compound & theory & remark & result \\
\hline
glassy Ti₃₇Zr₂₇B₂₀Si₁₆ & r²SCAN & a learned potential made the glass & vibrational specific heat (harmonic, T = 100 K) 0.227 J/(g K); vibrational specific heat (harmonic, T = 150 K) 0.318 J/(g K); vibrational specific heat (harmonic, T = 200 K) 0.375 J/(g K); vibrational specific heat (harmonic, T = 250 K) 0.411 J/(g K); vibrational specific heat (harmonic, T = 300 K) 0.435 J/(g K); vibrational specific heat (harmonic, T = 400 K) 0.463 J/(g K) \\
Ge₂₆Sb₁₇Se₅₇ glass & r2SCAN+rVV10 & a learned potential made the glass & vibrational specific heat (harmonic, T = 100 K) 0.213 J/(g K); vibrational specific heat (harmonic, T = 150 K) 0.250 J/(g K); vibrational specific heat (harmonic, T = 200 K) 0.267 J/(g K); vibrational specific heat (harmonic, T = 250 K) 0.276 J/(g K); vibrational specific heat (harmonic, T = 300 K) 0.282 J/(g K); vibrational specific heat (harmonic, T = 400 K) 0.287 J/(g K) \\
75SnO₂–13.1Ga₂O₃–11.9Al₂O₃ glass (mol%) & r2SCAN+rVV10 & a learned potential made the glass & vibrational specific heat (harmonic, T = 500 K) 0.512 J/(g K); vibrational specific heat (harmonic, T = 600 K) 0.532 J/(g K) \\
58SnO₂–27ZnO–15WO₃ glass (mol%) & r2SCAN+rVV10 & a learned potential made the glass & vibrational specific heat (harmonic, T = 100 K) 0.166 J/(g K); vibrational specific heat (harmonic, T = 150 K) 0.241 J/(g K); vibrational specific heat (harmonic, T = 200 K) 0.300 J/(g K); vibrational specific heat (harmonic, T = 250 K) 0.344 J/(g K); vibrational specific heat (harmonic, T = 300 K) 0.376 J/(g K); vibrational specific heat (harmonic, T = 400 K) 0.419 J/(g K) \\
66.7SiO₂–14.8CaO–12.7ZnO–5.8B₂O₃ glass (mol%) & r2SCAN+rVV10 & a learned potential made the glass & vibrational specific heat (harmonic, T = 500 K) 0.901 J/(g K); vibrational specific heat (harmonic, T = 600 K) 0.955 J/(g K) \\
glassy Fe₈₄Sn₁₆ & r²SCAN & a learned potential made the glass; some cells are partly ordered & vibrational specific heat (harmonic, T = 500 K) 0.368 J/(g K); vibrational specific heat (harmonic, T = 600 K) 0.371 J/(g K) \\
Ge₃₈.₁Sb₉.₅₂Te₅₂.₃₈ glass & r2SCAN+rVV10 & a learned potential made the glass & vibrational specific heat (harmonic, T = 500 K) 0.233 J/(g K); vibrational specific heat (harmonic, T = 600 K) 0.233 J/(g K) \\
Si₀.₈₄Zr₀.₁₆O₀.₆₆₉N₀.₈₈₇ glass & r2SCAN+rVV10 & a learned potential made the glass & vibrational specific heat (harmonic, T = 100 K) 0.188 J/(g K); vibrational specific heat (harmonic, T = 150 K) 0.319 J/(g K); vibrational specific heat (harmonic, T = 200 K) 0.436 J/(g K); vibrational specific heat (harmonic, T = 250 K) 0.535 J/(g K); vibrational specific heat (harmonic, T = 300 K) 0.618 J/(g K); vibrational specific heat (harmonic, T = 400 K) 0.742 J/(g K) \\
33.5SnO₂–32.4ZnO–25.9MgO–8.1Ga₂O₃ glass (mol%) & r2SCAN+rVV10 & a learned potential made the glass & vibrational specific heat (harmonic, T = 100 K) 0.198 J/(g K); vibrational specific heat (harmonic, T = 150 K) 0.299 J/(g K); vibrational specific heat (harmonic, T = 200 K) 0.378 J/(g K); vibrational specific heat (harmonic, T = 250 K) 0.437 J/(g K); vibrational specific heat (harmonic, T = 300 K) 0.479 J/(g K); vibrational specific heat (harmonic, T = 400 K) 0.533 J/(g K) \\
Si₀.₇₄Al₀.₂₆O₀.₉₉₄N₀.₅₈₄ glass & r2SCAN+rVV10 & a learned potential made the glass & vibrational specific heat (harmonic, T = 100 K) 0.209 J/(g K); vibrational specific heat (harmonic, T = 150 K) 0.367 J/(g K); vibrational specific heat (harmonic, T = 200 K) 0.507 J/(g K); vibrational specific heat (harmonic, T = 250 K) 0.627 J/(g K); vibrational specific heat (harmonic, T = 300 K) 0.727 J/(g K); vibrational specific heat (harmonic, T = 400 K) 0.876 J/(g K) \\
glassy Ni₅₀Zr₅₀ & r²SCAN & a learned potential made the glass & vibrational specific heat (harmonic, T = 100 K) 0.225 J/(g K); vibrational specific heat (harmonic, T = 150 K) 0.275 J/(g K); vibrational specific heat (harmonic, T = 200 K) 0.298 J/(g K); vibrational specific heat (harmonic, T = 250 K) 0.310 J/(g K); vibrational specific heat (harmonic, T = 300 K) 0.317 J/(g K); vibrational specific heat (harmonic, T = 400 K) 0.323 J/(g K) \\
55Al₂O₃–45MgO glass (mol%) & r2SCAN+rVV10 & a learned potential made the glass & vibrational specific heat (harmonic, T = 100 K) 0.238 J/(g K); vibrational specific heat (harmonic, T = 150 K) 0.421 J/(g K); vibrational specific heat (harmonic, T = 200 K) 0.582 J/(g K); vibrational specific heat (harmonic, T = 250 K) 0.712 J/(g K); vibrational specific heat (harmonic, T = 300 K) 0.814 J/(g K); vibrational specific heat (harmonic, T = 400 K) 0.952 J/(g K) \\
amorphous Al51Y28Si21 oxide & r2SCAN+rVV10 & a learned potential made the glass & vibrational specific heat (harmonic, T = 100 K) 0.216 J/(g K); vibrational specific heat (harmonic, T = 150 K) 0.349 J/(g K); vibrational specific heat (harmonic, T = 200 K) 0.460 J/(g K); vibrational specific heat (harmonic, T = 250 K) 0.549 J/(g K); vibrational specific heat (harmonic, T = 300 K) 0.619 J/(g K); vibrational specific heat (harmonic, T = 400 K) 0.717 J/(g K) \\
glassy Fe₃₇Ni₃₆B₁₂Si₁₀Cr₅ & r²SCAN & a learned potential made the glass; some cells are partly ordered & vibrational specific heat (harmonic, T = 100 K) 0.243 J/(g K); vibrational specific heat (harmonic, T = 150 K) 0.339 J/(g K); vibrational specific heat (harmonic, T = 200 K) 0.395 J/(g K); vibrational specific heat (harmonic, T = 250 K) 0.429 J/(g K); vibrational specific heat (harmonic, T = 300 K) 0.451 J/(g K); vibrational specific heat (harmonic, T = 400 K) 0.476 J/(g K) \\
amorphous Fe57Co21Ta12Cr10 & r²SCAN & a learned potential made the glass & vibrational specific heat (harmonic, T = 500 K) 0.340 J/(g K); vibrational specific heat (harmonic, T = 600 K) 0.343 J/(g K) \\
amorphous Ge44As20Te36 & r2SCAN+rVV10 & a learned potential made the glass & vibrational specific heat (harmonic, T = 100 K) 0.197 J/(g K); vibrational specific heat (harmonic, T = 150 K) 0.230 J/(g K); vibrational specific heat (harmonic, T = 200 K) 0.245 J/(g K); vibrational specific heat (harmonic, T = 250 K) 0.253 J/(g K); vibrational specific heat (harmonic, T = 300 K) 0.258 J/(g K); vibrational specific heat (harmonic, T = 400 K) 0.262 J/(g K) \\
57.3SnO₂–24.7Ga₂O₃–8.7Al₂O₃–9.3ZnO glass (mol%) & r2SCAN+rVV10 & a learned potential made the glass & vibrational specific heat (harmonic, T = 500 K) 0.527 J/(g K); vibrational specific heat (harmonic, T = 600 K) 0.547 J/(g K) \\
Sb₂₇Ge₇Te₆₆ glass & r2SCAN+rVV10 & a learned potential made the glass & vibrational specific heat (harmonic, T = 500 K) 0.203 J/(g K); vibrational specific heat (harmonic, T = 600 K) 0.203 J/(g K) \\
amorphous C73H27 at 2.692 g/cm³ & r2SCAN+rVV10 & a learned potential made the glass; the glass is under strong stress & vibrational specific heat (harmonic, T = 100 K) 0.0751 J/(g K); vibrational specific heat (harmonic, T = 150 K) 0.196 J/(g K); vibrational specific heat (harmonic, T = 200 K) 0.354 J/(g K); vibrational specific heat (harmonic, T = 250 K) 0.533 J/(g K); vibrational specific heat (harmonic, T = 300 K) 0.720 J/(g K); vibrational specific heat (harmonic, T = 400 K) 1.08 J/(g K) \\
glassy Mo₅₂Ta₂₆Si₂₂ & r²SCAN & a learned potential made the glass & vibrational specific heat (harmonic, T = 500 K) 0.234 J/(g K); vibrational specific heat (harmonic, T = 600 K) 0.236 J/(g K) \\
Ag₂₅Te₆₆Se₉ glass & r2SCAN+rVV10 & a learned potential made the glass & vibrational specific heat (harmonic, T = 500 K) 0.209 J/(g K); vibrational specific heat (harmonic, T = 600 K) 0.210 J/(g K) \\
90.5Ga₂O₃–9.5ZnO glass (mol%) & r2SCAN+rVV10 & a learned potential made the glass & vibrational specific heat (harmonic, T = 500 K) 0.586 J/(g K); vibrational specific heat (harmonic, T = 600 K) 0.607 J/(g K) \\
amorphous Co61Fe23P16 & r²SCAN & a learned potential made the glass & vibrational specific heat (harmonic, T = 100 K) 0.240 J/(g K); vibrational specific heat (harmonic, T = 150 K) 0.329 J/(g K); vibrational specific heat (harmonic, T = 200 K) 0.377 J/(g K); vibrational specific heat (harmonic, T = 250 K) 0.404 J/(g K); vibrational specific heat (harmonic, T = 300 K) 0.421 J/(g K); vibrational specific heat (harmonic, T = 400 K) 0.439 J/(g K) \\
amorphous Ge30Ga25Sn25W20 oxide & r2SCAN+rVV10 & a learned potential made the glass & vibrational specific heat (harmonic, T = 100 K) 0.174 J/(g K); vibrational specific heat (harmonic, T = 150 K) 0.254 J/(g K); vibrational specific heat (harmonic, T = 200 K) 0.315 J/(g K); vibrational specific heat (harmonic, T = 250 K) 0.363 J/(g K); vibrational specific heat (harmonic, T = 300 K) 0.400 J/(g K); vibrational specific heat (harmonic, T = 400 K) 0.450 J/(g K) \\